Calculated properties

| crystal | space group | method | wavelength of the reflectance dip [nm] | minimum reflectance of the dip [%] |
|---|---|---|---|---|
| trigonal Sr-La-Ru compound SrLa2Ru | P-3m1, #164 | DFT (r2SCAN) | 430 | 44 |
| orthorhombic Ca-Au-Zn compound Ca6AuZn5 | Cmmm, #65 | DFT (r2SCAN) | 580 | 44 |
| trigonal lanthanum magnesium phosphide LaMg2P2 | P-3m1, #164 | DFT (r2SCAN) | 750 | 15 |
| orthorhombic Sr-Ir-Au-Al compound Sr2IrAuAl4 | Amm2, #38 | DFT (r2SCAN) | 430 | 39 |
| Ag4AuZn8 | Pmm2 | DFT (r2SCAN) | 660 | 72 |
| tetragonal titanium palladium telluride Ti2Pd9Te | P4/mmm, #123 | DFT (r2SCAN) | 460 | 58 |
| Ca3ScZr2As6 | C2/m | DFT (r2SCAN) | 450 | 27 |
| YMg2Ga2 | I4/mmm | DFT (r2SCAN) | 420 | 46 |